Calculated properties

Crystal	Space group	Case	Theory	Remark	Result	experiment
HfZrTi2O8	I-4	neutral Ti vacancy (site 2 of 2), 24-atom cell, from the pure elements	DFT (PBE)	-	formation energy 14.7 eV	-
BAs (boron arsenide)	P63/mmc, hexagonal	2D form, 1-layer-thick film	optB88-vdW	-	calculated band gap 0.9 eV	bulk BAs (F-43m): band gap = 1.8 eV (approximate value)
Mg2CdZnO4	P3m1	neutral Zn vacancy, 32-atom cell	DFT (PBE)	doubtful: the moment doesn't fit the electron count, so bands are partly filled on this k-mesh	calculated widest gap near the Fermi level 1.248 eV; calculated gap between filled and empty levels 0.000 eV	-
Bi1 Li4 Nb2 O12 Ta1	R3, rhombohedral	-	DFT (PBEsol)	-	hole mass (harmonic mean over directions) 2.461 m_e; shear modulus (Hill average) 77.73 GPa; Young's modulus (Hill average) 191.3 GPa; elastic constant C11 208.9 GPa; elastic constant C12 55.61 GPa; elastic constant C13 74.95 GPa	-
Bi2 Se1 Te2	R3m, rhombohedral	neutral Bi vacancy (next to 6 Te), 35-atom cell, chemical potentials of the pure elements	DFT-LDA	doubtful: it includes the strain energy of another functional's geometry	formation energy 2.4 eV	-
Ge2 Si2 Ti1 W1	F222, orthorhombic	(110) surface plane, 8.2 Å thick layer	DFT-LDA	doubtful: it includes the strain energy of another functional's geometry	surface energy 2.3 J/m²	-
Al2 As1 In3 Sb4	R3m, rhombohedral	(11-20) surface plane, 4.4 Å thick layer	DFT (PBEsol)	-	electron affinity 3.8 eV	-
Ge1 Si1 W1	I4mm, tetragonal	-	DFT (PBEsol)	-	volume 14 Å³ per atom	-
La3 Sc1	Pm-3m, cubic	-	DFT (PBEsol)	-	density of states within about 0.4 eV of the Fermi level 1.397 states/eV per atom; highest zone-centre vibration of the computed cell 147.7 cm⁻¹	-
HfZr3CN3	R3m	neutral C interstitial, 32-atom cell	r2SCAN meta-GGA	-	density of states within about 0.4 eV of the Fermi level 0.275 states/eV per atom	-
TiSi (titanium monosilicide)	Cmmm, orthorhombic	(100) surface plane, 9.1 Å thick layer	DFT-LDA	-	work function 3.8 eV	-
As1 In5 P3 Sb1	R3m, rhombohedral	-	DFT (PBE)	without LO-TO splitting	highest zone-center phonon frequency 303 cm⁻¹	-